DFT results

When ZrO₂:Ba (Pca2₁, 3.12% cation-site substitution, 1.56% of O sites vacant for charge balance) (stress-free, one quasi-random Zr31BaO63 cell) is calculated with r2SCAN+rVV10, the V/N_cation is 34.22 Å3 and the average anion off-centering along the polar direction, relative to the fluorite sites is 0.290 angstrom.